Li2MgSbS4 (Imma) | DFT (r2SCAN) | distance between the nearest antimony and sulfur atoms: 2.59 angstrom | distance between the nearest magnesium and sulfur atoms: 2.60 angstrom | distance between the nearest lithium and sulfur atoms: 2.62 angstrom
ThK$_{2}$I$_{4}$Br$_{2}$ (#12) | r²SCAN+rVV10 | distance between the nearest thorium and bromine atoms: 2.82 angstrom | distance between the nearest thorium and iodine atoms: 3.07 angstrom | distance between the nearest potassium and bromine atoms: 3.28 angstrom
SnFr$_{2}$As$_{2}$ (#72) | r²SCAN+rVV10 | distance between the nearest tin and arsenic atoms: 2.64 angstrom | distance between the nearest francium and arsenic atoms: 3.80 angstrom
AuZr$_{4}$As (#124) | DFT (r2SCAN) | closest As–As contact distance: 2.77 angstrom | closest Au–Au contact distance: 2.77 angstrom | distance between the nearest zirconium and arsenic atoms: 2.85 angstrom
Th$_{2}$NaK$_{3}$Se$_{6}$ (#12) | r²SCAN+rVV10 | distance between the nearest thorium and selenium atoms: 2.75 angstrom | distance between the nearest sodium and selenium atoms: 3.05 angstrom | distance between the nearest potassium and selenium atoms: 3.23 angstrom
Ni$_{4}$LaP$_{2}$ (#136) | DFT (r2SCAN) | distance between the nearest nickel and phosphorus atoms: 2.31 angstrom | distance between the nearest lanthanum and phosphorus atoms: 2.88 angstrom
Al$_{4}$GaCu (#141) | DFT (r2SCAN) | distance between the nearest copper and aluminum atoms: 2.49 angstrom | distance between the nearest gallium and aluminum atoms: 2.61 angstrom
TcAg$_{3}$Cl$_{7}$ (#8) | r²SCAN+rVV10 | distance between the nearest technetium and chlorine atoms: 2.34 angstrom | distance between the nearest silver and chlorine atoms: 2.53 angstrom
ZrIrPtZn (I-4m2) | DFT (r2SCAN) | distance between the nearest iridium and zinc atoms: 2.78 angstrom | distance between the nearest zirconium and iridium atoms: 2.78 angstrom | distance between the nearest zirconium and platinum atoms: 2.78 angstrom
bixbyite Al2O3 (Ia-3) | DFT (r2SCAN) | distance between the nearest aluminum and oxygen atoms: 1.85 angstrom
Ra2UO2(PO4)2 (C2/m) | DFT (r2SCAN) | distance between the nearest phosphorus and oxygen atoms: 1.51 angstrom | distance between the nearest uranium and oxygen atoms: 1.79 angstrom | distance between the nearest radium and oxygen atoms: 2.73 angstrom
Rh2IrZn9 (P-1) | DFT (r2SCAN) | distance between the nearest rhodium and zinc atoms: 2.54 angstrom | closest Zn–Zn contact distance: 2.57 angstrom | distance between the nearest iridium and zinc atoms: 2.62 angstrom